Within r2SCAN+SOC, tetragonal Hf$_{2}$Ti$_{2}$IrCu (space group P4/mmm) is found to have a cell volume per atom of 16.9 Å³/atom.
Within BEEF-vdW, tetragonal Cs$_{2}$KWBrCl$_{5}$ (space group I4mm) is found to have a density of states within about 0.2 eV of the Fermi energy of 1.502 states/eV per atom.
Within vdW-DF, orthorhombic Y$_{5}$As$_{4}$Te (space group Immm) (remark: doubtful: it includes the strain energy of another functional's geometry) is found to have a formation energy from the elements of -1.60 eV per atom.
Within r²SCAN, CsEuTe2 (space group P63/mmc) (+1.2% uniaxial strain along [0001]) is found to have a net magnetization of 1.51 μ_B/atom.